Simulation summary

tetragonal La$_{6}$MnZnN$_{2}$ (I4/mmm) by MACE-MPA-0 (machine-learned potential) (remark: doubtful: the cell and its end members may not have kept one structure) → ΔH$_{mix}$ relative to La$_{3}$ZnN (P4/mmm) and La$_{3}$MnN (P4/mmm) -0.562 meV per atom